## TlNb(AsO₄)₂ (P-3m1)
r2SCAN results
principal EFG component Vzz at the As site: -13.3 ×10²¹ V/m²
As-site field-gradient asymmetry parameter: 0.00
abs(CQ) for As: 100 MHz
highest ν_NQR(As): 50.0 MHz

## Ni2Al (Pnma)
r2SCAN results
principal EFG component Vzz at the Al site: -0.67 ×10²¹ V/m²
Al-site field-gradient asymmetry parameter: 0.36
abs(CQ) for Al: 2.39 MHz
highest ν_NQR(Al): 0.699 MHz

## MgH2P2O6·4H2O (P-1)
r²SCAN+rVV10 results
principal EFG component Vzz at the Mg site: -0.56 ×10²¹ V/m²
Mg-site field-gradient asymmetry parameter: 0.60
abs(CQ) for Mg: 2.72 MHz
highest ν_NQR(Mg): 0.767 MHz
principal EFG component Vzz at the P site: 4.28 ×10²¹ V/m²
P-site field-gradient asymmetry parameter: 0.18

## Sr₂RuCu₃Ge₄ (P-4m2)
r2SCAN results
principal EFG component Vzz at the Sr site: -0.90 ×10²¹ V/m²
Sr-site field-gradient asymmetry parameter: 0.42
abs(CQ) for Sr: 6.67 MHz
highest ν_NQR(Sr): 1.10 MHz
principal EFG component Vzz at the Ru site: -4.20 ×10²¹ V/m²
Ru-site field-gradient asymmetry parameter: 0.00